LuLiO2 [I4_1/amd, no. 141], compare: structure
functional: DFT-LDA
calculated E_g (LDA): 4.12 eV

OsRe4C [Pmm2, no. 25], compare: mixture
functional: DFT-LDA
calculated E_g (LDA): 0.00 eV

FeB2 [Pmmn], compare: mixture
functional: DFT-LDA
calculated E_g (LDA): 0.00 eV

TiV3Co2AlB12 [Imm2], compare: mixture
functional: DFT-LDA
calculated E_g (LDA): 0.00 eV